## the reaction HCOOH* → COOH* + H* on Rh(211) precovered with 5.6 Cl per nm², 1.07 nm² cell
r²SCAN+rVV10//rev-vdW-DF2 results
remark: the same calculation in rev-vdW-DF2 missed its lab check on clean surfaces' barriers; the barrier may be too high, as the path starts above the reactants' lowest state; any barrier to entering the layer is left out; the slab's lower magnetic state isn't used
transition-state level on the energy profile, with the gas-phase reactant as zero: -0.19 eV